Computed values

Formula	System	Theory	Remark	Result
amorphous SiO2 with 4.1 F per nm²	etch step (*O)2SiF2 + CH3F(g) → (*O)SiF3 + *OCH3 (CH3F breaking the Si-O back bond; once the site has reacted with 1 HF), at the Si that starts bonded to F at 1.56, F at 1.57, O at 1.60 and O at 1.60 Å, whose 1.60 Å bond breaks, 1.45 nm² cell	transition-state theory on RPBE//r2SCAN+rVV10	r2SCAN+rVV10 missed its lab check on barriers; one patch of a glass that a learned potential made; one site of one small amorphous model; the surface is metastable, as it has a lower form	decadic logarithm of the barrier-crossing frequency per vacant site in s⁻¹ from the gas at 1 Torr and 25 °C -48.7; decadic logarithm of the barrier-crossing frequency per vacant site in s⁻¹ from the gas at 1 Torr and 250 °C -27.1; decadic logarithm of the barrier-crossing frequency per vacant site in s⁻¹ from the gas at 1 Torr and 600 °C -15.3
one Mn atom on free-standing pristine monolayer h-BN, at 6% biaxial tension	where it lands	r2SCAN+rVV10	-	Bader effective charge of Mn, positive for electron loss 0.05 e; Hirshfeld spin moment of Mn 5.01 Bohr magnetons; total magnetic moment 5 Bohr magnetons; shortest Mn-N distance 3.42 angstrom; shortest Mn-B distance 3.70 angstrom
fluorine-assisted abstraction Si₂H₆* + F* → SiH₃SiH₂* + HF* on Ru(0001) precovered with 11.8 F per nm²	1.02 nm² cell	r2SCAN+rVV10//rev-vdW-DF2	not checked against measurements; it may split as it lands; an adsorbed state may be short-lived	reaction energy at infinite separation of the adsorbed species -1.71 eV
reaction NiCl2* + SiCl3* → NiCl* + SiCl4* on Ni/Si-terminated NiSi(010) (axes b < a < c)	-	optB88-vdW//rev-vdW-DF2	this method puts whole depositions too far uphill	reaction energy at infinite separation of the adsorbed species 0.64 eV